First-principles data

ωB97M-V/SMD//B3LYP-D4 gives the wet-etch reaction in which aqueous OH⁻ breaks the Si-Si bond of silicon modeled as a Si(SiH3)F2-SiH3 cluster (1 further explicit water, etchant at 1 mol/L, associative path) (remark: this method missed its lab check; with so few waters the barrier may be far off) a gas-phase electronic contribution to the activation free energy at 25 °C of 32.2 kJ/mol, an implicit solvation term in ΔG‡ (25 °C) of 14.6 kJ/mol, a zero-point correction to the Gibbs free energy barrier at 25 °C of -5.6 kJ/mol, a ΔH_therm contribution to ΔG‡(25 °C) of -0.4 kJ/mol and an entropic contribution (−TΔS‡) to the Gibbs free energy of activation at 25 °C of -1.8 kJ/mol.
binary-encounter-Bethe (BEB) theory on G0W0 levels//ωB97X-D3(BJ) gives gaseous Sn(OMe)2 (name: dimethoxotin) (remark: not checked against measurements) a total electron impact ionisation cross-section at 10 eV of 0.0597 Å², a total electron impact ionisation cross-section at 12 eV of 0.799 Å², a total electron impact ionisation cross-section at 15 eV of 2.25 Å², a total electron impact ionisation cross-section at 20 eV of 5.32 Å², a total electron impact ionisation cross-section at 30 eV of 9.63 Å² and a total electron impact ionisation cross-section at 50 eV of 13.2 Å².
DFT (r2SCAN) predicts that Ta self-diffusion along the Σ7 (321)[-111] symmetric tilt grain boundary in bcc Ta (remark: this method missed its lab check; metastable, as the host can rebuild around the defect) has a diffusion activation energy along [-111], including any defect formation of 2.09 eV.
LAK on r2SCAN geometries predicts that an O atom (bonded to 2 In and 1 Ga; 3.36 Å from the defect) at an O vacancy holding one H (charge +1; as H on metal; the missing O was bonded to 3 In; nearest metals In at 2.0 Å, In at 2.5 Å, In at 3.2 Å, In at 3.3 Å and Ga at 3.5 Å) in amorphous oxide with a metal composition of In:Ga:Zn = 3:2:1 (remark: such values missed their lab check; a learned potential made the glass) has a nuclear quadrupole coupling constant C_Q of ¹⁷O of 5.55 MHz.
harmonic transition-state theory on RPBE//rev-vdW-DF2 predicts that the reaction Sc(MeCp)3* → Sc(cyclo[C(CH2)CHCHCHCH])(MeCp)2* + H* on Al/Sc-terminated Al3Sc(111) precovered with 2.0 (MeCp) per nm² (2.03 nm² cell) (remark: the surface itself rearranges; may be too fast, as any rise to the separated fragments isn't counted; the reactant is unbound in this method, so this means little) has a 200 °C forward rate constant, log10(k/s⁻¹) of 4.4, a 300 °C forward rate constant, log10(k/s⁻¹) of 5.9 and a 400 °C forward rate constant, log10(k/s⁻¹) of 7.1.
rev-vdW-DF2//r2SCAN+rVV10 gives the reaction Cl(g) + H* → HCl(g) (abstraction by a radical) at a surface Ge atom on hydrogen-passivated germanium (001) surface with 2×1 periodicity (2.56 nm² cell) (remark: not checked against measurements; the path is probably at a poor site) an energy of the separated products relative to the separated reactants of -1.54 eV, a product-complex energy relative to the separated reactants (products adsorbed, not yet desorbed) of -1.76 eV and an E_des of the gaseous product of 0.21 eV.
DFT (r2SCAN) gives the recoil ejection of GeCl from the surface of Si0.5Ge0.5(100)-(2×1), with one H on each dimer atom, then modified (H replaced by Cl: 6.5 per nm²) (kick along the outward normal to the group GeCl as a whole, which has 3 Ge-Si bonds to the surface and whose Ge lies 2.09 Å below the highest atom, 1.22 nm² cell at 0 K) a mean length of its Ge-Si bonds to the surface before the kick of 2.42 Å, an intra-group Ge-Cl bond length in the unkicked structure of 2.17 Å and a sum of Bader charges over the group's atoms prior to recoil of -0.30 e.
DFT (r2SCAN) predicts that a Si–Hf defect pair (SiY–HfY) in bixbyite Y2O3 (charge -2, C1 symmetry, further mode above the host's phonon bands: the highest of 2, largest on an O with 1 Hf, 2 Y and 1 O as neighbours) has a harmonic frequency ω of 743 cm⁻¹.